Crystal, Symmetry, Case, Method, Remark, Result
LiCuSnO4, C2/m, neutral O-site vacancy, r²SCAN, -, change of the net moment by a vacancy 2 μB
In4SnS4, Pa-3, -, HSE06, -, formation energy -0.59 eV/atom
Fe4Al3Si, P4/mmm, (103) surface, r²SCAN, -, work function 4.52 eV
TiCoSi, Pnma, (210) surface, r²SCAN, "on (210), N next to Co and Ti, H to Co", barrier to splitting adsorbed NH3 in r2SCAN 0.85 eV; transition-state energy for splitting NH3 in r2SCAN -0.43 eV